Relaxed structures from a DFT study of these cases:
- C on Si's site with added H near the interface of pseudomorphic Si0.75Ge0.25 on Si(001)
- C on Si's site near the interface of pseudomorphic Si0.75Ge0.25 on Si(001)

They can include metastable forms and reference structures, such as a clean host or a free molecule. Learned potentials proposed many of the starting structures, and made any amorphous part.

A periodic cell (CGe30HSi209, charge +1), relaxed in r2SCAN:
241
Lattice="12.174 0 0 0 12.174 0 0 0 32.9198" pbc="T T T"
Si 7.906 0.597 0.689
Si 11.554 1.852 0.693
Si 3.03 3.029 0.713
Si 6.672 4.284 0.691
Ge 10.335 5.472 0.716
Si 1.821 6.682 0.711
Si 5.461 7.922 0.706
Ge 9.112 9.133 0.715
Ge 0.619 10.308 0.694
Si 4.26 11.562 0.717
Ge 0.008 0.026 2.091
Si 3.655 1.214 2.084
Ge 7.306 2.442 2.086
Si 10.965 3.632 2.108
Si 2.404 4.849 2.065
Si 6.102 6.107 2.058
Si 9.747 7.308 2.121
Si 1.226 8.48 2.111
Si 4.853 9.736 2.089
Si 8.469 10.977 2.09
Ge 4.247 5.497 3.443
Si 7.909 6.71 3.441
Si 1.861 0.61 3.471
Si 5.467 1.797 3.465
Si 9.161 3.029 3.48
Si 0.601 4.274 3.464
Si 11.578 7.894 3.479
Si 3.037 9.135 3.47
Si 6.668 10.352 3.464
Ge 10.304 11.568 3.5
Si 6.09 0.004 4.844
Si 3.615 7.32 4.847
Si 7.298 8.518 4.796
Si 10.976 9.712 4.833
Si 2.468 10.975 4.83
Si 9.724 1.244 4.898
Ge 1.213 2.435 4.874
Ge 4.872 3.627 4.881
Ge 8.535 4.879 4.856
Si 0.007 6.078 4.861
Si 7.891 0.643 6.229
Si 1.827 6.684 6.231
Ge 5.484 7.888 6.212
Ge 9.139 9.083 6.207
Ge 0.623 10.369 6.23
Si 4.265 11.617 6.208
Si 11.54 1.825 6.276
Si 3.035 3.05 6.289
Si 6.711 4.255 6.267
Si 10.386 5.465 6.255
Si 3.664 1.228 7.628
Si 7.311 2.443 7.627
Si 10.966 3.652 7.643
Si 2.437 4.879 7.631
Si 6.089 6.056 7.63
Si 9.732 7.252 7.621
Si 1.218 8.502 7.59
Ge 4.893 9.791 7.608
Ge 8.549 10.98 7.619
Si 0.009 0.029 7.651
Si 1.845 0.631 9.001
Si 5.485 1.861 8.989
Si 9.136 3.032 9.003
Si 0.622 4.267 9.007
Si 4.272 5.449 8.995
Si 7.916 6.653 8.978
Ge 11.564 7.918 9.007
Ge 3.018 9.147 9.006
Si 6.723 10.364 9.01
Si 10.384 11.58 9.031
Ge 6.14 0.041 10.389
Si 9.743 1.217 10.38
Si 1.262 2.455 10.369
Si 4.88 3.652 10.393
Si 8.502 4.849 10.358
Si 0.038 6.08 10.388
Ge 3.676 7.274 10.414
Ge 7.333 8.509 10.378
Si 10.966 9.765 10.415
Si 2.4 10.988 10.386
Ge 10.336 5.513 11.739
Si 7.967 0.645 11.813
Ge 11.6 1.803 11.758
Si 3.054 3.062 11.765
Si 6.708 4.262 11.759
Si 1.825 6.675 11.794
Si 5.522 7.875 11.796
Si 9.151 9.166 11.785
Si 0.621 10.348 11.773
Ge 4.249 11.582 11.773
Si 3.637 1.248 13.149
Si 9.714 7.341 13.143
Si 1.256 8.528 13.121
Si 7.349 2.48 13.156
Ge 10.968 3.668 13.187
Si 2.457 4.869 13.16
Si 6.129 6.071 13.163
Ge 4.93 9.716 13.19
Si 8.546 10.975 13.165
Si 0.02 12.136 13.171
Si 1.84 0.597 14.51
Ge 5.494 1.842 14.533
Si 0.655 4.263 14.538
Si 4.294 5.467 14.514
Si 7.935 6.706 14.546
Ge 11.573 7.951 14.509
Si 3.048 9.112 14.531
Si 10.363 11.561 14.533
Si 9.121 3.109 14.58
Si 6.774 10.348 14.591
Ge 9.73 1.23 15.92
Ge 1.239 2.421 15.932
Si 4.891 3.689 15.934
Ge 0.013 6.085 15.938
Si 3.731 7.313 15.867
Si 10.951 9.76 15.928
Si 2.493 10.96 15.87
Si 6.111 12.165 15.923
Si 8.558 4.938 15.97
Si 7.394 8.512 15.955
Si 0.616 10.426 17.231
Si 7.893 0.604 17.312
Si 11.562 1.828 17.324
Si 3.082 3.07 17.308
Si 6.72 4.282 17.291
Si 1.917 6.665 17.253
Si 5.526 7.917 17.269
Si 4.274 11.583 17.272
Si 10.368 5.535 17.403
Si 9.212 9.098 17.384
Si 1.634 8.676 18.346
Si 3.661 1.229 18.65
Si 4.913 9.755 18.606
Si 12.172 0.004 18.678
Si 7.304 2.441 18.655
Si 10.952 3.649 18.671
Si 2.453 4.881 18.686
Si 6.115 6.1 18.652
Si 8.521 10.951 18.651
Si 9.879 7.35 18.903
H 12.144 8.107 19.588
Si 1.816 0.666 20.01
Si 5.48 1.829 20.017
Si 9.135 2.999 20.025
Si 0.557 4.381 20.015
Si 4.285 5.494 20.021
Si 7.924 6.684 20.048
Si 3.104 9.18 20.046
Si 6.706 10.336 20.028
Si 10.367 11.439 20.018
C 11.274 7.815 20.226
Si 11.985 6.29 21.273
Si 10.925 9.464 21.272
Si 9.746 1.138 21.366
Si 1.178 2.51 21.363
Si 4.852 3.65 21.378
Si 8.492 4.827 21.388
Si 3.622 7.301 21.376
Si 7.264 8.497 21.396
Si 2.4 10.998 21.373
Si 6.072 12.167 21.373
Si 7.903 0.588 22.73
Si 11.548 1.817 22.716
Si 3.013 3.057 22.724
Si 6.667 4.244 22.746
Si 10.307 5.486 22.725
Si 1.719 6.741 22.659
Si 5.436 7.91 22.75
Si 9.106 9.09 22.73
Si 0.55 10.265 22.654
Si 4.239 11.568 22.734
Si 2.367 4.9 24.036
Si 12.141 12.127 24.03
Si 3.623 1.223 24.083
Si 7.287 2.416 24.091
Si 10.939 3.65 24.071
Si 6.055 6.078 24.097
Si 9.696 7.284 24.113
Si 1.198 8.524 24.093
Si 4.843 9.742 24.099
Si 8.517 10.938 24.081
Si 1.791 0.579 25.415
Si 5.454 1.817 25.445
Si 9.112 3.043 25.44
Si 0.583 4.26 25.436
Si 4.204 5.484 25.422
Si 11.539 7.906 25.448
Si 6.683 10.337 25.444
Si 10.336 11.558 25.439
Si 7.875 6.684 25.468
Si 3.021 9.131 25.456
Si 9.727 1.216 26.799
Si 1.192 2.418 26.782
Si 4.832 3.653 26.786
Si 8.494 4.856 26.815
Si 12.15 6.08 26.808
Si 3.627 7.3 26.806
Si 7.282 8.518 26.817
Si 10.939 9.735 26.808
Si 2.413 10.957 26.808
Si 6.069 12.166 26.804
Si 7.896 0.606 28.16
Si 11.55 1.825 28.164
Si 3.019 3.03 28.152
Si 6.658 4.252 28.161
Si 10.324 5.47 28.169
Si 1.805 6.691 28.168
Si 5.455 7.904 28.168
Si 9.113 9.13 28.171
Si 0.592 10.344 28.169
Si 4.243 11.56 28.167
Si 12.164 0 29.526
Si 3.638 1.216 29.528
Si 7.278 2.428 29.525
Si 10.942 3.648 29.535
Si 2.418 4.861 29.52
Si 6.062 6.078 29.527
Si 9.719 7.298 29.526
Si 1.205 8.52 29.53
Si 4.853 9.731 29.524
Si 8.507 10.96 29.53
Si 1.815 0.605 30.892
Si 5.46 1.822 30.899
Si 9.107 3.037 30.887
Si 0.601 4.259 30.89
Si 4.239 5.471 30.894
Si 7.888 6.692 30.883
Si 11.549 7.905 30.88
Si 3.038 9.121 30.892
Si 6.677 10.347 30.886
Si 10.338 11.572 30.886
Si 8.486 4.863 32.238
Si 0.009 6.094 32.247
Si 7.266 8.513 32.242
Si 10.943 9.734 32.223
Si 2.462 10.958 32.242
Si 9.73 1.218 32.259
Si 1.211 2.434 32.255
Si 4.848 3.65 32.264
Si 3.638 7.298 32.265
Si 6.075 12.168 32.259

A periodic cell (CGe30HSi209, charge +1), relaxed in r2SCAN:
241
Lattice="12.174 0 0 0 12.174 0 0 0 32.9198" pbc="T T T"
Si 7.921 0.606 0.685
Si 11.571 1.859 0.689
Si 3.046 3.038 0.706
Si 6.689 4.293 0.687
Ge 10.351 5.48 0.712
Si 1.837 6.69 0.704
Si 5.477 7.932 0.699
Ge 9.128 9.142 0.711
Ge 0.635 10.316 0.688
Si 4.276 11.572 0.71
Ge 0.017 0.031 2.087
Si 3.664 1.221 2.079
Ge 7.315 2.449 2.082
Si 10.975 3.638 2.104
Si 2.413 4.856 2.06
Si 6.111 6.116 2.053
Si 9.755 7.315 2.118
Si 1.235 8.486 2.105
Si 4.861 9.744 2.083
Si 8.477 10.985 2.087
Ge 4.254 5.503 3.438
Si 7.915 6.716 3.438
Si 1.867 0.617 3.468
Si 5.473 1.804 3.462
Si 9.167 3.035 3.477
Si 0.608 4.281 3.46
Si 11.585 7.901 3.476
Si 3.044 9.142 3.465
Si 6.674 10.358 3.461
Ge 10.31 11.574 3.497
Si 6.09 0.008 4.841
Si 3.615 7.325 4.843
Si 7.297 8.521 4.794
Si 10.975 9.715 4.831
Si 2.468 10.979 4.827
Si 9.723 1.249 4.896
Ge 1.212 2.441 4.872
Ge 4.871 3.632 4.878
Ge 8.534 4.883 4.855
Si 0.007 6.083 4.858
Si 7.888 0.645 6.227
Si 1.825 6.688 6.228
Ge 5.481 7.889 6.211
Ge 9.136 9.086 6.206
Ge 0.621 10.373 6.226
Si 4.263 11.62 6.205
Si 11.536 1.831 6.275
Si 3.032 3.055 6.287
Si 6.708 4.258 6.266
Si 10.383 5.47 6.254
Si 0.001 0.032 7.649
Si 3.656 1.23 7.625
Si 7.302 2.444 7.627
Si 10.954 3.656 7.645
Si 2.428 4.883 7.629
Si 6.077 6.056 7.631
Si 9.72 7.254 7.623
Si 1.209 8.504 7.586
Ge 4.883 9.792 7.605
Ge 8.537 10.98 7.619
Si 1.835 0.633 8.999
Si 5.475 1.859 8.989
Si 9.12 3.038 9.007
Si 0.611 4.271 9.006
Si 4.258 5.446 8.999
Si 7.9 6.654 8.981
Ge 11.554 7.921 9.004
Ge 3.006 9.148 9.004
Si 6.71 10.363 9.011
Si 10.373 11.581 9.027
Ge 6.117 0.035 10.39
Si 9.727 1.217 10.375
Si 1.25 2.457 10.366
Si 4.859 3.644 10.397
Si 8.474 4.851 10.367
Si 0.02 6.081 10.387
Ge 3.655 7.274 10.414
Ge 7.308 8.507 10.383
Si 10.95 9.766 10.413
Si 2.382 10.987 10.383
Ge 11.586 1.801 11.75
Ge 10.314 5.516 11.739
Si 7.949 0.643 11.803
Si 3.037 3.046 11.776
Si 6.673 4.267 11.772
Si 1.804 6.676 11.795
Si 5.492 7.879 11.804
Si 9.132 9.166 11.78
Si 0.605 10.345 11.772
Ge 4.225 11.576 11.778
Si 7.32 2.472 13.149
Si 9.69 7.344 13.145
Si 1.232 8.526 13.128
Si 3.599 1.226 13.171
Ge 10.948 3.664 13.176
Si 2.441 4.867 13.153
Si 6.072 6.074 13.182
Ge 4.884 9.71 13.205
Si 8.521 10.974 13.156
Si 0.006 12.138 13.165
Si 1.812 0.547 14.548
Ge 5.468 1.832 14.533
Si 0.641 4.255 14.517
Si 7.897 6.712 14.534
Ge 11.546 7.951 14.514
Si 10.345 11.563 14.511
Si 9.096 3.104 14.561
Si 4.231 5.494 14.556
Si 3.009 9.107 14.56
Si 6.742 10.354 14.574
Ge 9.703 1.225 15.898
Ge 1.227 2.418 15.913
Si 4.87 3.689 15.922
Si 8.524 4.934 15.941
Ge 0.015 6.069 15.919
Si 3.612 7.317 15.947
Si 7.326 8.513 15.937
Si 10.933 9.782 15.921
Si 2.396 10.901 15.948
Si 6.068 12.15 15.928
Si 7.868 0.597 17.294
Si 11.547 1.821 17.288
Si 3.074 3.058 17.293
Si 6.701 4.283 17.276
Si 10.351 5.529 17.337
Si 5.468 7.923 17.266
Si 9.161 9.127 17.314
Si 0.556 10.303 17.341
Si 4.229 11.55 17.275
Si 1.789 6.737 17.359
Si 12.15 0 18.642
Si 3.648 1.218 18.636
Si 7.295 2.442 18.632
Si 10.935 3.649 18.619
Si 2.465 4.896 18.637
Si 6.136 6.121 18.627
Si 4.79 9.714 18.637
Si 8.481 10.945 18.64
Si 9.944 7.405 18.772
Si 0.942 8.441 18.813
Si 0.585 4.336 19.939
C 11.511 7.923 19.939
Si 1.801 0.655 19.99
Si 5.476 1.824 19.995
Si 9.136 3.002 19.995
Si 4.302 5.497 20
Si 7.992 6.721 19.99
Si 2.92 9.126 20.006
Si 6.645 10.324 19.995
Si 10.353 11.463 19.982
Si 11.823 6.291 20.946
Si 11.03 9.477 21.148
Si 9.753 1.151 21.345
Si 8.496 4.847 21.334
Si 3.736 7.355 21.339
Si 1.187 2.505 21.352
Si 4.875 3.657 21.352
Si 7.327 8.52 21.354
Si 2.432 10.994 21.355
Si 6.089 12.17 21.351
H 0.872 6.687 21.898
Si 10.319 5.536 22.646
Si 9.199 9.104 22.642
Si 0.587 10.285 22.62
Si 7.921 0.598 22.706
Si 11.561 1.819 22.696
Si 3.044 3.048 22.696
Si 6.691 4.255 22.719
Si 5.53 7.935 22.738
Si 4.266 11.576 22.713
Si 2.115 6.818 22.921
Si 10.983 3.687 24.011
Si 8.574 10.94 24.028
Si 12.163 12.133 24.018
Si 3.655 1.225 24.068
Si 7.318 2.43 24.066
Si 2.45 4.831 24.106
Si 6.104 6.088 24.08
Si 9.742 7.319 24.066
Si 1.24 8.601 24.137
Si 4.892 9.76 24.08
Si 1.819 0.589 25.398
Si 5.489 1.83 25.426
Si 9.152 3.075 25.4
Si 0.596 4.269 25.436
Si 7.928 6.7 25.441
Si 11.571 7.912 25.44
Si 6.741 10.347 25.412
Si 10.362 11.569 25.421
Si 4.285 5.492 25.451
Si 3.087 9.169 25.475
Si 6.113 0.002 26.778
Si 9.76 1.24 26.77
Si 1.214 2.423 26.772
Si 4.881 3.648 26.798
Si 8.534 4.871 26.795
Si 0.006 6.094 26.807
Si 3.663 7.315 26.809
Si 7.321 8.529 26.795
Si 10.967 9.749 26.795
Si 2.451 10.988 26.815
Si 7.93 0.627 28.14
Si 3.045 3.041 28.142
Si 11.574 1.833 28.154
Si 6.705 4.265 28.159
Si 10.352 5.48 28.163
Si 1.836 6.703 28.164
Si 5.496 7.919 28.159
Si 9.143 9.141 28.16
Si 0.621 10.355 28.159
Si 4.289 11.58 28.159
Si 0.012 0.008 29.518
Si 3.667 1.23 29.521
Si 7.311 2.437 29.52
Si 10.967 3.656 29.527
Si 2.443 4.869 29.513
Si 6.092 6.089 29.52
Si 9.743 7.309 29.519
Si 1.229 8.531 29.524
Si 4.884 9.745 29.515
Si 8.534 10.976 29.513
Si 1.839 0.614 30.881
Si 5.486 1.837 30.893
Si 9.134 3.046 30.885
Si 0.624 4.268 30.884
Si 4.264 5.482 30.885
Si 7.913 6.703 30.879
Si 11.572 7.914 30.874
Si 3.064 9.133 30.882
Si 6.705 10.362 30.876
Si 10.36 11.581 30.878
Si 1.229 2.441 32.248
Si 8.505 4.872 32.234
Si 0.026 6.101 32.241
Si 7.285 8.526 32.235
Si 10.96 9.742 32.217
Si 2.479 10.967 32.235
Si 6.093 0.005 32.252
Si 9.749 1.224 32.255
Si 4.867 3.661 32.259
Si 3.657 7.308 32.257

A periodic cell (CGe30HSi209, charge +1), relaxed in r2SCAN:
241
Lattice="12.174 0 0 0 12.174 0 0 0 32.9198" pbc="T T T"
Si 7.919 0.604 0.689
Si 11.569 1.857 0.692
Si 3.044 3.037 0.711
Si 6.686 4.291 0.691
Ge 10.349 5.479 0.716
Si 1.835 6.688 0.709
Si 5.476 7.931 0.705
Ge 9.127 9.14 0.715
Ge 0.633 10.314 0.691
Si 4.273 11.57 0.714
Ge 0.012 0.029 2.09
Si 3.659 1.219 2.082
Ge 7.31 2.447 2.085
Si 10.97 3.635 2.107
Si 2.408 4.854 2.064
Si 6.107 6.112 2.057
Si 9.751 7.312 2.121
Si 1.23 8.483 2.108
Si 4.857 9.742 2.088
Si 8.473 10.982 2.09
Ge 4.249 5.499 3.441
Si 7.91 6.712 3.441
Si 1.862 0.613 3.47
Si 5.468 1.8 3.464
Si 9.162 3.032 3.479
Si 0.602 4.277 3.463
Si 11.579 7.897 3.478
Si 3.039 9.137 3.468
Si 6.669 10.355 3.464
Ge 10.305 11.571 3.499
Si 6.082 0.004 4.844
Si 3.606 7.319 4.845
Si 7.289 8.517 4.797
Si 10.967 9.711 4.832
Si 2.46 10.974 4.827
Si 9.714 1.245 4.897
Ge 1.204 2.436 4.873
Ge 4.863 3.627 4.88
Ge 8.526 4.878 4.858
Si 12.172 6.078 4.86
Si 7.881 0.64 6.229
Si 1.815 6.682 6.229
Ge 5.472 7.881 6.211
Ge 9.128 9.081 6.208
Ge 0.612 10.368 6.226
Si 4.254 11.614 6.205
Si 11.527 1.827 6.275
Si 3.024 3.048 6.288
Si 6.7 4.251 6.268
Si 10.374 5.465 6.257
Si 12.163 0.027 7.646
Si 3.645 1.222 7.625
Si 7.292 2.437 7.629
Si 10.945 3.65 7.647
Si 2.416 4.875 7.629
Si 6.066 6.048 7.633
Si 9.709 7.248 7.624
Si 1.196 8.498 7.585
Ge 4.87 9.784 7.603
Ge 8.527 10.975 7.619
Si 1.821 0.628 8.996
Si 5.464 1.848 8.989
Si 9.111 3.03 9.008
Si 0.601 4.262 9.009
Si 4.245 5.437 8.998
Si 7.889 6.646 8.982
Ge 11.542 7.913 9.006
Ge 2.992 9.141 9
Si 6.697 10.351 9.005
Si 10.364 11.575 9.027
Ge 6.1 0.019 10.385
Si 9.719 1.21 10.376
Si 1.238 2.448 10.37
Si 4.841 3.632 10.395
Si 8.462 4.842 10.367
Si 0.008 6.073 10.388
Ge 3.636 7.265 10.408
Ge 7.294 8.5 10.383
Si 10.936 9.759 10.412
Si 2.359 10.98 10.376
Ge 10.303 5.503 11.738
Si 7.937 0.62 11.792
Ge 11.577 1.792 11.757
Si 3.024 3.037 11.783
Si 6.657 4.254 11.765
Si 1.791 6.667 11.798
Si 5.471 7.872 11.796
Si 9.118 9.158 11.78
Si 0.588 10.338 11.773
Ge 4.199 11.574 11.766
Si 7.292 2.444 13.127
Si 9.677 7.333 13.137
Si 1.219 8.52 13.127
Si 3.581 1.213 13.176
Ge 10.941 3.658 13.182
Si 2.426 4.86 13.16
Si 6.043 6.061 13.168
Ge 4.842 9.703 13.187
Si 8.515 10.965 13.163
Si 12.168 12.127 13.174
Ge 5.455 1.818 14.532
Si 9.076 3.048 14.526
Si 0.632 4.251 14.535
Si 7.875 6.697 14.509
Ge 11.531 7.94 14.508
Si 6.697 10.369 14.539
Si 10.34 11.55 14.532
Si 1.797 0.537 14.56
Si 4.216 5.488 14.567
Si 2.987 9.102 14.569
Ge 9.705 1.217 15.922
Ge 1.214 2.409 15.926
Si 4.841 3.668 15.921
Si 8.449 4.868 15.874
Ge 0.012 6.083 15.931
Si 7.236 8.505 15.87
Si 10.945 9.758 15.932
Si 6.061 12.146 15.936
Si 3.571 7.306 15.959
Si 2.382 10.894 15.963
Si 10.313 5.397 17.241
Si 9.072 9.172 17.228
Si 7.869 0.582 17.311
Si 11.547 1.829 17.322
Si 3.058 3.045 17.307
Si 6.671 4.249 17.278
Si 5.434 7.92 17.271
Si 4.225 11.549 17.284
Si 1.775 6.736 17.413
Si 0.559 10.289 17.383
Si 9.323 7.165 18.34
Si 6.031 6.076 18.61
Si 4.835 9.734 18.649
Si 12.164 0.003 18.662
Si 3.649 1.214 18.653
Si 7.292 2.427 18.65
Si 10.943 3.649 18.682
Si 2.431 4.866 18.659
Si 8.501 10.94 18.676
Si 1.077 8.489 18.903
H 10.99 7.726 19.582
Si 1.812 0.655 20.016
Si 5.473 1.825 20.015
Si 9.13 2.989 20.016
Si 0.578 4.388 20.017
Si 4.244 5.489 20.031
Si 7.846 6.658 20.035
Si 3.028 9.154 20.048
Si 6.669 10.333 20.015
Si 10.391 11.447 20.013
C 11.856 8.016 20.224
Si 0.027 6.366 21.269
Si 11.141 9.54 21.272
Si 6.103 0.004 21.374
Si 9.771 1.143 21.364
Si 1.201 2.514 21.361
Si 4.881 3.66 21.374
Si 8.55 4.839 21.368
Si 3.684 7.333 21.392
Si 7.327 8.528 21.375
Si 2.459 11.008 21.388
Si 7.937 0.597 22.726
Si 11.576 1.837 22.715
Si 3.046 3.065 22.725
Si 6.714 4.263 22.733
Si 10.401 5.567 22.651
Si 1.844 6.739 22.728
Si 5.513 7.919 22.747
Si 9.232 9.088 22.657
Si 0.644 10.346 22.724
Si 4.286 11.587 22.743
Si 10.982 3.704 24.027
Si 8.583 10.928 24.038
Si 0.011 0.006 24.071
Si 3.664 1.239 24.088
Si 7.328 2.433 24.081
Si 2.434 4.891 24.077
Si 6.108 6.088 24.098
Si 9.753 7.305 24.092
Si 1.254 8.546 24.111
Si 4.896 9.752 24.093
Si 1.839 0.613 25.438
Si 5.497 1.837 25.442
Si 9.16 3.077 25.414
Si 0.615 4.274 25.434
Si 4.267 5.49 25.44
Si 11.585 7.924 25.446
Si 6.746 10.343 25.422
Si 10.368 11.571 25.436
Si 7.931 6.699 25.455
Si 3.077 9.146 25.464
Si 6.117 0.001 26.785
Si 9.76 1.24 26.782
Si 1.225 2.444 26.795
Si 4.88 3.662 26.801
Si 8.537 4.872 26.808
Si 0.011 6.095 26.807
Si 3.671 7.311 26.812
Si 7.325 8.528 26.808
Si 10.974 9.75 26.807
Si 2.455 10.972 26.811
Si 7.931 0.627 28.151
Si 11.579 1.836 28.162
Si 3.055 3.051 28.159
Si 6.704 4.267 28.165
Si 10.359 5.482 28.169
Si 1.84 6.703 28.166
Si 5.498 7.918 28.166
Si 9.148 9.142 28.169
Si 0.627 10.357 28.166
Si 4.288 11.574 28.16
Si 0.015 0.01 29.524
Si 3.668 1.227 29.523
Si 7.309 2.439 29.527
Si 10.967 3.657 29.534
Si 2.447 4.876 29.525
Si 6.094 6.09 29.528
Si 9.746 7.309 29.526
Si 1.232 8.53 29.527
Si 4.885 9.744 29.521
Si 8.535 10.975 29.522
Si 1.841 0.615 30.887
Si 5.484 1.834 30.898
Si 9.133 3.046 30.889
Si 0.625 4.268 30.89
Si 4.266 5.485 30.895
Si 7.915 6.703 30.885
Si 11.574 7.914 30.879
Si 3.064 9.132 30.887
Si 6.705 10.361 30.883
Si 10.362 11.581 30.883
Si 8.503 4.871 32.239
Si 0.025 6.1 32.246
Si 7.283 8.524 32.24
Si 10.959 9.741 32.221
Si 2.478 10.965 32.239
Si 6.092 0.003 32.257
Si 9.747 1.224 32.259
Si 1.228 2.441 32.253
Si 4.864 3.659 32.263
Si 3.656 7.309 32.264
